DFT results

HSEsol gives SnCuIn (#216) a theoretical energy gap of 0.00 eV.